Calculated properties

Formula	Symmetry	Functional	Rigidity modulus [GPa]	Young modulus [GPa]
orthorhombic In3 Sc7	No. 71	DFT (PBEsol)	38	96